First-principles data

## intermetallic Fe3Co2Ni7 (Pm), Zn substituting for Ni (Zn(Ni)) (site 3 of 4), substituted fraction x = 1/14
GGA-PBEsol results
electronic density of states near the Fermi level (within about 0.4 eV): 0.825 states/eV per atom
spin polarisation of the electronic states near the Fermi level: -47.28 %
net spin magnetization integrated over the cell: 29.92 μ_B
maximum spin magnetic moment on a single atom: 2.783 μ_B

## intermetallic Ag3AuIn8 (P422)
SG4 results
remark: doubtful
electronic density of states near the Fermi level (within about 0.4 eV): 0.350 states/eV per atom

## uranium vanadium carbide UVC2 (Pnma)
HSEsol results
remark: doubtful: the average over energy may be far from the value at the Fermi level itself, and can even change the other way
electronic density of states near the Fermi level (within about 0.4 eV): 0.541 states/eV per atom

## T2-Ta5B2Si (I4/mcm), neutral B-on-Si antisite, 32-atom cell
HSE results
electronic density of states near the Fermi level (within about 0.4 eV): 0.294 states/eV per atom